Simulation summary

Formula & Symmetry & Case & Functional & Remark & Result \\
\hline
ordered Cs$_{0.5}$Rb$_{0.5}$TlHgS$_2$ & P2, no. 3 & - & r2SCAN+rVV10 & doubtful: it relaxed to a cell whose proportions differ from the given one's by over 8% & ΔE$_f$ -0.69 eV/atom \\
V5Si & R-3m & on the lattice of Ti5Si & SevenNet-0 (machine-learned potential) & doubtful: a control may not isolate what it is meant to, or may not be quite as described; without LO-TO splitting & highest optical phonon frequency at Γ 239 cm-1 \\
K2HfTeO6 & Fm-3m & -2.4% uniaxial strain along [001] & r2SCAN+D3(BJ) & - & strain energy per atom 9.455 meV per atom; uniaxial normal stress (compression negative) -10.29 GPa \\
Al$_7$N$_3$Sb$_4$ & R3, no. 146 & - & PET-OMat-S (machine-learned potential) & - & elastic tensor component C$_{44}$ 23.97 GPa; Voigt-Reuss-Hill Poisson ratio ν$_{VRH}$ 0.302; longitudinal wave speed c$_L$ in a polycrystal 5.387 km s⁻¹; transverse elastic wave velocity in the polycrystal 2.868 km s⁻¹; Θ$_D$ (elastic) 357.2 K \\
CdRb$_2$GeSe$_4$ & I$\bar{4}$2m, no. 121 & - & DFT-r2SCAN & - & calculated minimum direct band gap 2.421 eV \\
Ga$_2$Ir$_2$Sc & I4/mmm, no. 139 & - & PBEsol+U+SOC & - & calculated E$_{gap}$ 0.00 eV \\
PtMn$_2$Ge & P4/mmm, no. 123 & uniaxially strained by -3.6% along [100], zero transverse strain & WC & - & net spin moment 1.49 Bohr magnetons per atom \\
Mg3NbSbO8 & R3m & - & r2SCAN+D3(BJ) & - & maximum zone-centre vibrational frequency of the computational cell 869.2 cm-1; formation energy referenced to the R$\bar{3}$m phases of Mg$_3$Sb$_2$O$_8$ and Mg$_3$Nb$_2$O$_8$ -0.756 meV per atom \\
TiSnSi$_2$O$_7$ & C2, no. 5 & - & MS-PBEl & - & hole effective mass (harmonic mean over directions) 2.010 mₑ \\
Pt$_3$SSe$_2$Te$_3$ & P3m1, no. 156 & uniaxially strained by +2% along [1$\bar{1}$00] & HSE06+D3(BJ) & - & atomic volume 20.7 Å3/atom \\
Au$_2$TlNaTe$_2$ & P$\bar{3}$m1, no. 164 & - & PET-OMAD-S (machine-learned potential) & - & bulk modulus K 37 GPa \\
ordered In$_{0.2}$Al$_{0.8}$P$_{0.6}$As$_{0.4}$ & R3m, no. 160 & - & PET-OMAD-S+D3(BJ) (machine-learned potential) & - & atomic volume 21.8 Å3/atom \\